{"compound": "Mg6Sn2Si", "space_group": "Immm", "method": "DFT (r2SCAN)", "mean Bader basin volume (Mg) [Å³]": 7.8, "mean Bader basin volume (Sn) [Å³]": 59.2, "mean Bader basin volume (Si) [Å³]": 52.5}
{"compound": "CaMg14ZnO16", "space_group": "P4/mmm", "method": "DFT (r2SCAN)", "distance to the next valence band [eV]": 0.33}